## monoclinic HfTaS2Se2 [Pm], 2D sheet, layer count 2
optB88-vdW results
mean density of states in a window of roughly ±0.2 eV centred on EF: 0.375 states/eV per atom

## rhombohedral ordered Mg0.5Zn0.5Se [R-3m], neutral Zn vacancy, 28-atom host supercell
mBJ results
remark: doubtful: the moment doesn't fit the electron count, so bands are partly filled on this k-mesh
total magnetic moment per cell: 1.575 Bohr magnetons
maximum atom-resolved spin moment: 0.112 Bohr magnetons